Computed values

α-quartz silicon dioxide | SevenNet-0 (machine-learned potential) | energy difference ΔE with respect to the P41212 phase 7.55 meV per atom
CO2 (space group P6222) | PET-OMat-S (machine-learned potential) | energy difference ΔE with respect to the P41212 phase 229.7 meV per atom